| Crystal | Space group | Theory | Mean atomic volume [Å³/atom] |
|---|---|---|---|
| monoclinic C₁₀H₁₈CdO₉ | C2/c, no. 15 | r2SCAN+rVV10 | 8.8 |